First-principles data

Compound, Space group, System, Functional, Result, lab value
Al3Co4Ti, P4/mmm, ε_biax = +1.2% in the (110) plane, DFT-r2SCAN, a-axis length 5.660 Å; length of lattice vector c 2.957 Å; theoretical density 6.391 g cm⁻³; average nearest-neighbor distance 2.471 Å; shortest Co–neighbor distance in the first coordination shell 2.470 Å; first-shell Co bond distance (max.) 2.505 Å, -
HfRh5, Cmmm, at 6 GPa, DFT-r2SCAN, a-axis length 3.837 Å; length of lattice vector b 11.65 Å; length of lattice vector c 3.840 Å; theoretical density 13.41 g cm⁻³; average nearest-neighbor distance 2.687 Å; shortest Hf–neighbor distance in the first coordination shell 2.714 Å, -
Al3GaN2P2, P3m1, ε_biax = +0.75% in the (11-20) plane, DFT-r2SCAN, a-axis length 3.517 Å; length of lattice vector c 11.62 Å; theoretical density 3.231 g cm⁻³; average nearest-neighbor distance 2.068 Å; shortest Al–neighbor distance in the first coordination shell 1.901 Å; first-shell Al bond distance (max.) 2.362 Å, -
NbSe2, P63mc, under uniaxial strain of -0.5% in the [11-20] direction, r2SCAN+D3(BJ), a-axis length 3.461 Å; length of lattice vector c 25.25 Å; theoretical density 6.383 g cm⁻³; average nearest-neighbor distance 2.593 Å; shortest Nb–neighbor distance in the first coordination shell 2.589 Å; first-shell Nb bond distance (max.) 2.603 Å, "unstrained NbSe2 (hexagonal, high-temperature form): density 6.46 g/cm³"